First-principles data

IrPt in Pmmn, orthorhombic, (001) slab, slab: large
functional: learned potential, on a structure that it relaxed and DFT didn't
E_ads of H2O (MLIP energy and geometry, no DFT relaxation): -0.45 eV
E_ads of NH3 (MLIP energy and geometry, no DFT relaxation): -1.10 eV
ΔE_ads(H2O) − ΔE_ads(NH3) predicted by a machine-learning force field (MLFF) on a structure relaxed by the MLFF rather than DFT: 0.65 eV

Ni9Au2O13 in Cm, monoclinic, (001) slab, slab: large
functional: learned potential, on a structure that it relaxed and DFT didn't
E_ads of H2O (MLIP energy and geometry, no DFT relaxation): -1.50 eV
E_ads of NH3 (MLIP energy and geometry, no DFT relaxation): -2.26 eV
ΔE_ads(H2O) − ΔE_ads(NH3) predicted by a machine-learning force field (MLFF) on a structure relaxed by the MLFF rather than DFT: 0.76 eV

CeP2O7 in P212121, orthorhombic, (120) slab
functional: learned potential, on a structure that it relaxed and DFT didn't
E_ads of H2O (MLIP energy and geometry, no DFT relaxation): -2.24 eV
E_ads of NH3 (MLIP energy and geometry, no DFT relaxation): -2.18 eV
ΔE_ads(H2O) − ΔE_ads(NH3) predicted by a machine-learning force field (MLFF) on a structure relaxed by the MLFF rather than DFT: -0.06 eV

MgNiPt5Au3 in C2/m, monoclinic, (001) slab, slab: large
functional: learned potential, on a structure that it relaxed and DFT didn't
E_ads of H2O (MLIP energy and geometry, no DFT relaxation): -0.22 eV
E_ads of NH3 (MLIP energy and geometry, no DFT relaxation): -0.67 eV
ΔE_ads(H2O) − ΔE_ads(NH3) predicted by a machine-learning force field (MLFF) on a structure relaxed by the MLFF rather than DFT: 0.46 eV

HgMnAs4O12 in P-31m, trigonal, (0001) slab
functional: learned potential, on a structure that it relaxed and DFT didn't
E_ads of H2O (MLIP energy and geometry, no DFT relaxation): -1.15 eV
E_ads of NH3 (MLIP energy and geometry, no DFT relaxation): -1.71 eV
ΔE_ads(H2O) − ΔE_ads(NH3) predicted by a machine-learning force field (MLFF) on a structure relaxed by the MLFF rather than DFT: 0.56 eV